Mn2Fe3 (C2/m), (100) surface, 10.4-Å-thick slab by PBEsol (remark: doubtful) => density of states within about 0.2 eV of the Fermi level 1.604 states/eV per atom